r2SCAN+U predicts that CrTa2O5N (space group No. 7) has a Bader volume averaged over Cr sites of 7.9 Å3, a Bader volume averaged over Ta sites of 9.2 Å3, a Bader volume averaged over O sites of 12.4 Å3 and a Bader volume averaged over N sites of 13.1 Å3.
r2SCAN predicts that CrCoAs2 (space group No. 164) has a Bader volume averaged over Cr sites of 10.9 Å3, a Bader volume averaged over Co sites of 11.0 Å3 and a Bader volume averaged over As sites of 19.2 Å3.
r2SCAN+rVV10 gives NaLiPo (space group No. 129) a Bader volume averaged over Na sites of 11.0 Å3, a Bader volume averaged over Li sites of 4.0 Å3 and a Bader volume averaged over Po sites of 64.8 Å3.
r2SCAN gives EuAu2In4 (space group No. 62) a Bader volume averaged over Eu sites of 20.8 Å3, a Bader volume averaged over Au sites of 26.6 Å3 and a Bader volume averaged over In sites of 22.4 Å3.
r2SCAN gives SrCu2Ge (space group No. 194) a Bader volume averaged over Sr sites of 20.7 Å3, a Bader volume averaged over Cu sites of 17.9 Å3 and a Bader volume averaged over Ge sites of 24.7 Å3.
r2SCAN gives KNaMgH4 (space group Cmcm) a Bader volume averaged over K sites of 20.2 Å3, a Bader volume averaged over Na sites of 10.7 Å3, a Bader volume averaged over Mg sites of 5.8 Å3 and a Bader volume averaged over H sites of 15.2 Å3.
r2SCAN gives nickel monophosphide (space group No. 36) a Bader volume averaged over Ni sites of 10.0 Å3 and a Bader volume averaged over P sites of 14.4 Å3.
r2SCAN+rVV10 predicts that ThIBr (space group No. 11) has a Bader volume averaged over Th sites of 26.6 Å3, a Bader volume averaged over I sites of 39.3 Å3 and a Bader volume averaged over Br sites of 33.1 Å3.
r2SCAN gives β-LiAl (space group Fd-3m) a Bader volume averaged over Li sites of 3.7 Å3 and a Bader volume averaged over Al sites of 28.2 Å3.
r2SCAN gives Fe3CoPt4 (space group No. 51) a Bader volume averaged over Fe sites of 9.9 Å3, a Bader volume averaged over Co sites of 10.3 Å3 and a Bader volume averaged over Pt sites of 17.6 Å3.
r2SCAN gives Sc4RhGa2Al (space group No. 166) a Bader volume averaged over Sc sites of 11.6 Å3, a Bader volume averaged over Rh sites of 27.1 Å3, a Bader volume averaged over Ga sites of 24.1 Å3 and a Bader volume averaged over Al sites of 24.8 Å3.
r2SCAN predicts that CsSb2O4(PO4) (space group No. 12) has a Bader volume averaged over Cs sites of 36.6 Å3, a Bader volume averaged over Sb sites of 8.8 Å3, a Bader volume averaged over P sites of 2.7 Å3 and a Bader volume averaged over O sites of 15.7 Å3.
r2SCAN gives Sc3Zr5N8 (space group No. 166) a Bader volume averaged over Sc sites of 8.9 Å3, a Bader volume averaged over Zr sites of 11.3 Å3 and a Bader volume averaged over N sites of 13.2 Å3.
r2SCAN gives TaVGaC (space group No. 187) a Bader volume averaged over Ta sites of 13.5 Å3, a Bader volume averaged over V sites of 9.6 Å3, a Bader volume averaged over Ga sites of 18.3 Å3 and a Bader volume averaged over C sites of 10.9 Å3.
r2SCAN predicts that SrMgZn2 (space group No. 194) has a Bader volume averaged over Sr sites of 23.2 Å3, a Bader volume averaged over Mg sites of 10.1 Å3 and a Bader volume averaged over Zn sites of 33.9 Å3.
r2SCAN+rVV10 gives Rb4SnO3 (space group No. 9) a Bader volume averaged over Rb sites of 27.6 Å3, a Bader volume averaged over Sn sites of 32.8 Å3 and a Bader volume averaged over O sites of 18.6 Å3.
r2SCAN gives MnNi6Rh (space group No. 123) a Bader volume averaged over Mn sites of 10.2 Å3, a Bader volume averaged over Ni sites of 11.1 Å3 and a Bader volume averaged over Rh sites of 14.4 Å3.
r2SCAN+U predicts that La15Ni8O32 (space group Cm) has a Bader volume averaged over La sites of 18.0 Å3, a Bader volume averaged over Ni sites of 7.8 Å3 and a Bader volume averaged over O sites of 12.8 Å3.
r2SCAN gives Tl2GeTe3O12 (space group No. 166) a Bader volume averaged over Tl sites of 29.6 Å3, a Bader volume averaged over Ge sites of 5.9 Å3, a Bader volume averaged over Te sites of 8.4 Å3 and a Bader volume averaged over O sites of 13.3 Å3.
r2SCAN gives Sc2MnRh9 (space group P4/mmm) a Bader volume averaged over Sc sites of 9.2 Å3, a Bader volume averaged over Mn sites of 9.8 Å3 and a Bader volume averaged over Rh sites of 16.1 Å3.
r2SCAN gives Hf2IrPt (space group Cmcm) a Bader volume averaged over Hf sites of 12.9 Å3, a Bader volume averaged over Ir sites of 25.1 Å3 and a Bader volume averaged over Pt sites of 22.4 Å3.
r2SCAN gives Sr2ZrPd3As4 (space group P-4m2) a Bader volume averaged over Sr sites of 18.7 Å3, a Bader volume averaged over Zr sites of 16.2 Å3, a Bader volume averaged over Pd sites of 21.2 Å3 and a Bader volume averaged over As sites of 23.3 Å3.
r2SCAN gives MgPd6Au2 (space group No. 136) a Bader volume averaged over Mg sites of 5.3 Å3, a Bader volume averaged over Pd sites of 16.2 Å3 and a Bader volume averaged over Au sites of 18.9 Å3.
r2SCAN gives Nb3PdCu (space group No. 107) a Bader volume averaged over Nb sites of 16.3 Å3, a Bader volume averaged over Pd sites of 18.3 Å3 and a Bader volume averaged over Cu sites of 13.9 Å3.
r2SCAN+rVV10 gives Tl4Sb2S5 (space group No. 8) a Bader volume averaged over Tl sites of 28.9 Å3, a Bader volume averaged over Sb sites of 25.2 Å3 and a Bader volume averaged over S sites of 28.9 Å3.
r2SCAN gives Nb2VRh (space group Ama2) a Bader volume averaged over Nb sites of 15.3 Å3, a Bader volume averaged over V sites of 11.8 Å3 and a Bader volume averaged over Rh sites of 21.2 Å3.
r2SCAN+rVV10 gives Rb2TlAs (space group No. 11) a Bader volume averaged over Rb sites of 32.5 Å3, a Bader volume averaged over Tl sites of 43.9 Å3 and a Bader volume averaged over As sites of 45.5 Å3.
r2SCAN predicts that Ca2Sc2Si2O (space group No. 139) has a Bader volume averaged over Ca sites of 14.9 Å3, a Bader volume averaged over Sc sites of 10.9 Å3, a Bader volume averaged over Si sites of 39.3 Å3 and a Bader volume averaged over O sites of 12.9 Å3.
r2SCAN predicts that Ta3Co8Al (space group No. 156) has a Bader volume averaged over Ta sites of 14.5 Å3, a Bader volume averaged over Co sites of 12.4 Å3 and a Bader volume averaged over Al sites of 9.1 Å3.
r2SCAN predicts that Nb3Cr8Al (space group No. 156) has a Bader volume averaged over Nb sites of 14.8 Å3, a Bader volume averaged over Cr sites of 13.3 Å3 and a Bader volume averaged over Al sites of 10.6 Å3.
r2SCAN predicts that NaIrF6 (space group No. 12) has a Bader volume averaged over Na sites of 8.3 Å3, a Bader volume averaged over Ir sites of 11.0 Å3 and a Bader volume averaged over F sites of 16.4 Å3.
r2SCAN predicts that BaCo10As6 (space group Pnma) has a Bader volume averaged over Ba sites of 24.6 Å3, a Bader volume averaged over Co sites of 11.6 Å3 and a Bader volume averaged over As sites of 18.1 Å3.